Calculated properties

At the r²SCAN+rVV10 level, the reaction CoCp2 → C10H9Co* + H* (by C-H scission; CoCp2 = bis(cyclopentadienyl)cobalt) at a full inhibitor layer of aniline (bound by aniline → C6H6N* + ½ H2; 1.9 per nm²), less one molecule per cell, on bare Ru(0001) (1.57 nm² cell) shows a Bader net atomic charge of the reacting Ru at the saddle point of 0.05 e, a Bader net atomic charge of the reacting C at the saddle point of -0.28 e and a Bader net atomic charge of the reacting H at the saddle point of -0.01 e.